Simulation summary

We ran DFT (PBE) on a Ge_N center (next to 3 V) in Sb3V3N8 [R3] (on 1 of 16 sublattice sites) and found that its energy of substitution is 1.8 eV.
We ran DFT (PBE) on a P_S center in Au2S (aurous sulfide) [Pn-3m] (on 1 of 8 sublattice sites) and found that its energy of substitution is 1.1 eV.
We ran MACE-MPA-0+D3(BJ) (machine-learned potential) on Ge substituting for Ga (site 2 of 2) in In2GaSe3 [P1] (1 in 6) and found that its energy of substitution is 0.9 eV.
We ran DFT-LDA on a Si_B center in Zn2BVAs4 [I-4] (on 1 of 4 sublattice sites) (remark: doubtful: it includes the strain energy of another functional's geometry) and found that its energy of substitution is -0.8 eV.
When Fe substituting for Ir in IrCo3Si4 [R3] (1 in 4) is calculated with r2SCAN meta-GGA, the energy of substitution is 0.7 eV.
When Cl substituting for O (site 1 of 2) in Mg2ZnO3 [Immm] (1 in 15) is calculated with SevenNet-0+D3(BJ) (machine-learned potential), the energy of substitution is 4.4 eV.
We ran DFT (PBEsol) on a Sb_W center (site 1 of 2) in WSiC2 [P3m1] (on 1 of 8 sublattice sites) and found that its energy of substitution is 2.5 eV.
We ran PET-OMat-S (machine-learned potential) on an In_Sn center in a sheet of SnSb2Te4 (on 1 of 4 sublattice sites) and found that its energy of substitution is 0.0 eV.
When a Cd_Zn center in defect chalcopyrite zinc thiogallate (on 1 of 5 sublattice sites) is calculated with DFT-LDA (remark: doubtful: it includes the strain energy of another functional's geometry), the energy of substitution is 0.5 eV.
We ran SevenNet-l3i5 (machine-learned potential) on a N_O center in K2TaSbO6 [Fm-3m] (on 1 of 24 sublattice sites) and found that its energy of substitution is 4.8 eV.
We ran DFT (PBEsol) on Br substituting for S in zinc-blende ZnS [F-43m] (1 in 16) (remark: doubtful) and found that its energy of substitution is 2.0 eV.
When a Sb_Ge center (next to 1 Ge and 3 Si) in Ge3Si3C2 [P3m1] (on 1 of 12 sublattice sites) is calculated with vdW-DF-cx (remark: doubtful: it includes the strain energy of another functional's geometry), the energy of substitution is 1.3 eV.